DFT results

crystal  system  functional  remark  ¹H Fermi contact coupling [MHz]  electron–nuclear dipolar coupling A_dip of ¹H (A∥ = A_iso + 2A_dip) [MHz]  net unpaired spin inside the atomic Voronoi polyhedron [electrons]  site-projected net spin of s character (PAW sphere) [electrons]  net p-electron spin within the atom's projector augmented-wave sphere [electrons]
beta-Si3N4  boron–hydrogen complex (B_Si–H_i), charge -1, spin 1/2, about C1 symmetry, nucleus: H with 3 N at 2.35 to 2.50 Å and 2 Si at 2.57 to 2.63 Å, part of the defect and with the most spin  HSE06  this charge is never the stable one  1355  -1.25  0.799  0.362  0.001